Computed values

compound	system	theory	remark	result
amorphous InGaZnO₄ surface with 6.9 OH groups per nm²	band of the bend of OH bonded to two Ga (one mode per cell) at the reacting site after the step O-GaMe2* + H2O → O-GaMe(OH)* + CH4 (earlier: GaMe3 binds at O-H and loses Me as CH4), 1.2 nm² cell	DFT-PBEsol	not checked against measurements; one small patch, and a learned potential made the glass; the product may have lower forms; rough, from few k-points	infrared intensity (per cell, summed over both in-plane directions) 51 km/mol
hydroxylated (-111) surface of monoclinic HfO₂ with 2.3 terminal OH/nm² and 2.3 bridging OH/nm²	band of the O-H stretch of hydrogen-bonded OH bonded to two Hf (the highest in wavenumber of 3 such; one mode per cell) at the reacting site after the step O-H* + TaCl5 → O-TaCl4* + HCl, 1.3 nm² cell	r2SCAN+rVV10	not checked against measurements; the product may have lower forms	infrared intensity (per cell, field normal to the surface) 260 km/mol
amorphous Si₃N₄ with surface NH₂ (4.3 nm⁻²) and NH (4.3 nm⁻²)	band of the umbrella of CH3 bonded to Si (3 modes per cell) at the reacting site after the step N-H* + SiMe3(NMe2) → N-SiMe3* + HNMe2, 1.2 nm² cell	DFT-PBEsol	not checked against measurements; one small patch, and a learned potential made the glass; the product may have lower forms	infrared intensity (per cell, field normal to the surface) 18 km/mol
p(2×2)-O on Ir(111) at a quarter monolayer in fcc hollows	band of the C-H stretch of CH2 bonded to two C (the 2nd highest in wavenumber of 3 such; one mode per cell) at the reacting site after the step Ru(EtCp)2 → C14H17Ru* + H* (Ru(EtCp)2 dissociates at a C-H bond of an ethyl's CH3), 1.0 nm² cell	rev-vdW-DF2	not checked against measurements; the product may have lower forms	infrared intensity (per cell, field normal to the surface) 6.9 km/mol
OH/H-terminated Si(100)-(2×1) (one of each per dimer, all OH on the same side of the dimer row)	band of the O-H stretch of OH bonded to Hf and Si (one mode per cell) at the reacting site before the step O-H* + O-HfCl3* → (O)2HfCl2* + HCl (earlier: HfCl4 binds at O-H and loses Cl as HCl), 1.2 nm² cell	DFT-PBEsol	not checked against measurements; rough, from few k-points	infrared intensity (per cell, summed over both in-plane directions) 240 km/mol
TiN(111) with a full layer of O where the next N would be and H on 1/3 of those O	band of the antisymmetric deformation of CH3 bonded to Si (6 modes per cell) at the reacting site after the step O-H* + SiMe3(NMe2) → O-SiMe3* + HNMe2, 0.9 nm² cell	rev-vdW-DF2	not checked against measurements; an idealized termination; the product may have lower forms	infrared intensity (per cell, field normal to the surface) 11 km/mol
amorphous SiO₂ surface with 4.1 OH groups per nm²	band of the N-C stretch of CH2 bonded to C and N (mixed with the rock of CH3 bonded to C; C-C stretch of CH3 bonded to C; the 3rd highest in wavenumber of 3 such; one mode per cell) at the reacting site before the step O-H* + O-Hf(NEtMe)3* → (O)2Hf(NEtMe)2* + HNEtMe (earlier: Hf(NEtMe)4 binds at O-H and loses NEtMe as HNEtMe), 1.5 nm² cell	r2SCAN+rVV10	not checked against measurements; one small patch, and a learned potential made the glass	infrared intensity (per cell, field normal to the surface) 0.4 km/mol
bare Mo(110)	band of the bend of CH bonded to two C and Mo (mixed with the C-C stretch of CH bonded to two C and Mo; bend of CH bonded to two C and two Mo; the higher in wavenumber of 2 such; one mode per cell) at the reacting site before the step C5H5* → C5H4* + H* (earlier: Cp is adsorbed alone), 1.1 nm² cell	DFT-PBEsol	not checked against measurements	infrared intensity (per cell, field normal to the surface) 0.0 km/mol
clean Si₀.₅Ge₀.₅(001)(2×1)	band of the Si-Si stretch of SiH3 bonded to Si (mixed with the motion of the slab's own bonds; one mode per cell) at the reacting site after the step Si2H6(g) → Si2H5* + H* (at the two atoms of one dimer (bare Si and bare Si)), 2.5 nm² cell	DFT-PBEsol	not checked against measurements; the product may have lower forms	infrared intensity (per cell, field normal to the surface) 0.1 km/mol
hydroxylated α-Al2O3(1-102), with 4.1 terminal OH and 4.1 bridging OH per nm²	band of the bend of OH bonded to three Al (the highest in wavenumber of 4 such; 2 modes per cell) at the reacting site after the step O-H* + SiMe3(NMe2) → O-SiMe3* + HNMe2, 1.2 nm² cell	rev-vdW-DF2	not checked against measurements; the product may have lower forms	infrared intensity (per cell, field normal to the surface) 5.9 km/mol
OH/H-terminated Ge(100)-(2×1) (one of each per dimer, all OH on the same side of the dimer row)	band of the rock of CH3 bonded to N (mixed with the N-C stretch of CH2 bonded to C and N; rock of CH3 bonded to C; the higher in wavenumber of 2 such; 3 modes per cell) at the reacting site after the step O-H* + Hf(NEtMe)4 → O-Hf(NEtMe)3* + HNEtMe, 1.3 nm² cell	rev-vdW-DF2	not checked against measurements; the product may have lower forms	infrared intensity (per cell, field normal to the surface) 7.8 km/mol
GaN(10-10) fully covered with Ga–NH₂ and N–H groups (one adsorbate per top-layer Ga or N)	band of the rock of NH2 bonded to Ga (one mode per cell) at the reacting site after the step N-H* + SiMe3(NMe2) → N-SiMe3* + HNMe2, 1.0 nm² cell	rev-vdW-DF2	not checked against measurements; the product may have lower forms	infrared intensity (per cell, field normal to the surface) 0.2 km/mol
diamond(111), with one H on each top C atom	band of the bend of CH bonded to three C (mixed with the motion of the slab's own bonds; 10 modes per cell) at the reacting site before the step C-H* + Hf(NMe2)4 → C-Hf(NMe2)3* + HNMe2, 0.9 nm² cell	r2SCAN+rVV10	not checked against measurements	infrared intensity (per cell, field normal to the surface) 0.0 km/mol
4H-SiC(0001) slab with one H adsorbed on every first-layer Si atom	band of the torsion of CH3 bonded to N (mixed with the skeletal bend at Hf bonded to three N and Si; rock of CH3 bonded to N; 4 modes per cell) at the reacting site after the step Si-H* + Hf(NMe2)4 → Si-Hf(NMe2)3* + HNMe2, 1.0 nm² cell	r2SCAN+rVV10	not checked against measurements; the product may have lower forms	infrared intensity (per cell, field normal to the surface) 22 km/mol